Calculated properties

CuPt-ordered Ga0.5Al0.5As (R3m, no. 160)
functional: r2SCAN+rVV10
mean atomic volume: 22.6 A^3/atom

TiSi2-type TiGe2
functional: LDA
elastic shear modulus: 99 GPa
modulus of elasticity: 238 GPa

Y2AgTe (Cmcm, no. 63)
functional: r2SCAN+rVV10
ΔHf: -0.93 eV atom⁻¹

Li2Ni3Si3O10 (C2/c, no. 15)
functional: r2SCAN+U
elastic shear modulus: 63 GPa
modulus of elasticity: 159 GPa

(100) ordered LiTe0.5S1.5 surface (P21/c, no. 14)
functional: r2SCAN+rVV10
ionization energy: 5.64 eV

Heusler Co2ZrSn (Fm-3m), (110) surface
functional: RPBE
O adsorption energy (RPBE): -1.51 eV

Bi2InS4I (C2/m, no. 12)
functional: HSE06
theoretical E_gap: 2.04 eV

ordered In0.875Al0.125As (F-43m, no. 216)
functional: r2SCAN+rVV10
ΔHf: -0.38 eV atom⁻¹